Simulation summary

crystal, symmetry, method, formation energy [eV/atom], measured
BaBi₂O₆, P3̄1m, r²SCAN+rVV10, -1.55, -
Cs₂RbScF₆, Fm3̄m, r2SCAN, -3.57, -
As₄Se₄, P2₁/c, r2SCAN, -0.12, "formation enthalpy -154 kJ/mol (monoclinic, 298.15 K)"
KIrAs, P4/nmm, rev-vdW-DF2, -0.36, -
Ho2CTe, R-3m, r²SCAN+rVV10, -1.14, -
Hf2GaSi, Amm2, r2SCAN, -0.75, -
Mn₂V₃O₈, P6₃, HSE06, -2.41, -
MnAl₂Si, P6₃/mmc, r2SCAN, -0.19, -
CuZn₂GaS₄, I4̄2m, r²SCAN+rVV10, -0.84, -
Fe₄CoAl, P3m1, r2SCAN, -0.18, -
Pr₂CuFeO₆, P2₁/c, r²SCAN+U+rVV10, -2.53, -
Ba₂Ir₃O₈, C2/m, r2SCAN, -1.58, -
TiN, -, r2SCAN, -1.95, "formation enthalpy -337.9 kJ/mol, or -1.751 eV/atom (B1, 298.15 K)"
LaNi₄Si, Cmmm, r2SCAN, -0.50, -
Hf4CN3, P63/mmc, r2SCAN, -1.59, -
Pr3Pd2Ge3, Cmcm, r2SCAN, -0.98, -
Ca₂Mn₃O₈, C2/m, HSE06, -2.21, -
MnP-type RhSi, -, r²SCAN+rVV10, -0.85, RhSi (P213): formation enthalpy -122.17 kJ/mol
MgGaAlTe₄, I4̄, r²SCAN+rVV10, -0.63, -
SrZnSn₂, Cmcm, r2SCAN, -0.45, -
gamma-P₃N₅, Imm2, r2SCAN, -0.33, P3N5 (phase not stated): formation enthalpy -71.4 kcal/mol (298 K)
IrSbTe, P2₁3, HSE06, -0.61, -
chalcopyrite MgGeAs₂, -, r2SCAN, -0.36, -
Ba₂AuBi, Fm3̄m, r2SCAN, -1.04, -